{"compound": "GaSb-I", "system": "shear strain of +1.2% between the [001] and [110] directions", "lab value": "unstrained GaSb (zincblende, F-43m): band gap = 0.75 eV (300 K)", "method": "PBE0", "computed direct band gap [eV]": 1.411, "energy relative to the unstrained structure [meV atom⁻¹]": 0.588, "σ_shear [GPa]": 0.553}
{"compound": "monoclinic LaSc₂F₃At₆", "space_group": "Cm", "method": "BEEF-vdW", "computed direct band gap [eV]": 1.386}